Calculated properties

r²SCAN+rVV10 predicts that Na₂CdTe₂ (Ibam, #72) has a modulus of rigidity (G) of 9 GPa and a Young's modulus (Y) of 24 GPa. r²SCAN+rVV10 gives ZnBe₃Se₄ (120) (Pmn2₁, #31) a surface energy γ of 0.62 J/m². r²SCAN+U+rVV10 predicts that TlNi₂GeO₃(AsO₄) (R3̄, #148) has a formation energy from the elements of -1.47 eV atom⁻¹. r²SCAN gives Hf₄Ti₂TlPbB₁₀ (P3m1, #156) an average volume per atom of 11.8 Å^3/atom. r²SCAN gives ordered Sn₀.₅Ge₀.₅O₂ (I4₁md, #109) a formation energy from the elements of -1.79 eV atom⁻¹. r²SCAN predicts that Cs₃ErAs₂ (Ia3̄, #206) has a modulus of rigidity (G) of 11 GPa and a Young's modulus (Y) of 28 GPa. HSE06 with spin-orbit coupling gives CsMgBi (P6₃/mmc, #194) a HSE06 energy gap without minus with spin-orbit interaction of 0.63 eV. r²SCAN+rVV10 gives Y₂CClF (P3m1, #156) a D_calc of 4.53 g/cm3, a ΔE vs. competing phases of 18 meV atom⁻¹ and an E_coh per atom of 6.01 eV atom⁻¹.